First-principles data

* In2Ge2O7(010)/t-HfO2(001) junction: r2SCAN+rVV10 with HSE06 band edges valence offset (film less substrate) 0.151 eV, conduction offset (film less substrate) -2.28 eV
* AlSb(110)/ScPtSb(110) junction, fit 2: r2SCAN+rVV10 with HSE06 band edges valence offset (film less substrate) -0.966 eV, conduction offset (film less substrate) -0.189 eV
* WSe2(0001)/ZnGa2O4(111) junction: r2SCAN+rVV10 with HSE06 band edges valence offset (film less substrate) 0.324 eV, conduction offset (film less substrate) -2.68 eV
* InGaAs2(100) [zincblende (110)]/Ba2SnO4(001) junction, fit 2: r2SCAN+rVV10 with HSE06 band edges valence offset (film less substrate) 2.21 eV, conduction offset (film less substrate) -1.66 eV
* SrH2(100)/CaH2(001) junction: r2SCAN+rVV10 with HSE06 band edges valence offset (film less substrate) 0.408 eV, conduction offset (film less substrate) 0.489 eV
* CaS(100)/tetragonal BaTiO3(100) junction, fit 2: r2SCAN+rVV10 with HSE06 band edges valence offset (film less substrate) 1.65 eV, conduction offset (film less substrate) 1.77 eV
* Pmc21 AlGaN2(100) [wurtzite (11-20)] on R-3c Cr2O3(01-12): r2SCAN+rVV10 with HSE06 band edges valence offset (film less substrate) 0.364 eV, conduction offset (film less substrate) 0.208 eV
* CuInSe2(110)/BP(110) junction: r2SCAN+rVV10 with HSE06 band edges valence offset (film less substrate) -0.124 eV, conduction offset (film less substrate) -1.33 eV